## tetragonal Zr2TiMoSb2 (zirconium titanium molybdenum antimonide) in #115
PBEsol results
ΔHf: -0.6 eV per atom

## LiAgGe2Te3 in Cm
r2SCAN results
ΔHf: -0.2 eV per atom

## tetragonal YSeS in #129
vdW-DF3-opt2 results
atomic volume: 21 Å^3/atom

## trigonal Sc2PBr2 in #164
r2SCAN+rVV10 results
elastic bulk modulus: 38 GPa
modulus of rigidity: 23 GPa
elastic modulus: 57 GPa

## RbNaBaH4 in I4mm
HSE06 results
calculated E_gap: 4.3 eV

## InSBr in R3m
r2SCAN results
electron DOS mass: 1.06 m_0
m*e along the lightest axis: 0.46 m_0
heaviest principal electron mass: 0.60 m_0
splitting between the lowest and next conduction bands at the conduction band minimum: 2.86 eV
valence-band density-of-states effective mass in r2SCAN: 6.25 m_0
lowest hole effective mass in any crystal direction: 0.53 m_0

## rhombohedral BaPdBr6 (barium palladium bromide) in #148
r2SCAN results
principal EFG component Vzz at Br: 53.54 10²¹ V/m²
bromine quadrupole asymmetry parameter: 0.22
nuclear quadrupole resonance frequency of ⁷⁹Br: 201.4 MHz
CQ(⁷⁹Br): 399.6 MHz

## orthorhombic Si2CN2H2 in #36
r2SCAN+D4 results
magnetization M: 0.0 μB per atom

## NaRaCoH6 in F-43m
HSE06 results
calculated E_gap: 4.4 eV

## LiAlSbN3 in P21
r2SCAN+rVV10 results
magnetization M: 0.0 μB per atom

## orthorhombic MgPtSi (magnesium platinum silicide) in #62
r2SCAN results
atomic volume: 18 Å^3/atom

## cubic intermetallic Ag7Sn in #225
r2SCAN, quasi-harmonic to first order results
r2SCAN-calculated average linear thermal expansivity at T = 300 K: 22.2 ppm/K
Grüneisen γ (300 K, r²SCAN): 2.77
(∂P/∂T)_V at 300 K (r2SCAN): 6.26 MPa/K

## monoclinic Tl2Ba3I8 (thallium barium iodide) in #5
r2SCAN results
ΔHf: -1.7 eV per atom

## BiBr2F in Immm
optB86b-vdW results
ΔHf: -1.3 eV per atom

## rhombohedral intermetallic CsCdIn6 in #166
r2SCAN results
ΔHf: -0.1 eV per atom

## tetragonal Sr4As2O in #139
r2SCAN+rVV10 results
static relative permittivity: 31

## RbHTe in P-3m1
r2SCAN results
atomic volume: 36 Å^3/atom

## orthorhombic SnKO2F in #51
r2SCAN results
ΔHf: -2.2 eV per atom

## cubic Y3InO6 (yttrium indium oxide) in #206
r2SCAN results
atomic volume: 14 Å^3/atom

## monoclinic Ho2ZnTiO6 (holmium zinc titanium oxide) in #14
r2SCAN results
remark: without LO-TO splitting
highest optical phonon frequency at Γ: 696 cm-1

## CuGa2Si2As5 in C2
a calculation of effective masses (r2SCAN on HSE06's structure, without spin-orbit coupling) results
abs(Ev↑ − Ev↓): 0.00 eV
average effective mass of the heavier carrier (r2SCAN): 0.30 m_0

## hexagonal intermetallic LaPdIn in #189
r2SCAN results
ΔHf: -0.9 eV per atom

## SrPtSb-type PtBaAs
r2SCAN results
ΔHf: -1.1 eV per atom

## tetragonal Ti2PdSb3 (titanium palladium antimonide) in #115
phonons alone in r2SCAN, at 300 K results
electron mean free path at 300 K: 3.5 nm

## tetragonal MgHgSe2 (magnesium mercury selenide) in #122
r2SCAN results
calculated min. direct gap: 1.21 eV

## orthorhombic Na4CdO3 (sodium cadmium oxide) in #44
HSE06 results
calculated min. direct gap: 2.64 eV

## Mg3B10 in C2/m
r2SCAN results
magnetization M: 0.0 μB per atom

## SnTi2C MAX phase
PBEsol results
bulk resistivity at room temperature: 13 μΩ-cm

## tetragonal BaZnF4 (barium zinc fluoride) in #88, temperature: 300
Boltzmann equation in PET-MAD, on a structure that the potential relaxed and DFT didn't results
mean relative phonon linewidth at 300 K (BTE, machine-learning potential): 9.1 %

## orthorhombic BaZnSe2 (barium zinc selenide) in #36
r2SCAN results
atomic volume: 28 Å^3/atom

## hexagonal AuPbSb (gold lead antimonide) in #186
r2SCAN+rVV10 results
calculated density: 10.82 g cm⁻³
formation energy with respect to competing phases: -2 meV atom⁻¹
E_coh: 3.30 eV per atom
electronic DOS g(EF): 0.22 per eV per atom

## hexagonal Y2O2S in #164, temperature: 300
r2SCAN results
max. principal κL (300 K, BTE, r2SCAN): 17.52 W/(m·K)
lowest directional κL at 300 K (r2SCAN, phonon BTE): 12.55 W/(m·K)
κL,max/κL,min at 300 K (r2SCAN, BTE): 1.40
mean κ_lat at 300 K with no phonon–isotope scattering (r2SCAN phonon BTE): 15.92 W/(m·K)
mean relative spectral width of the phonon modes at 300 K from Boltzmann transport theory at the r²SCAN level: 1.1 %
fraction of the phonon thermal conductivity carried by interband tunneling at 300 K (r2SCAN BTE): 1 %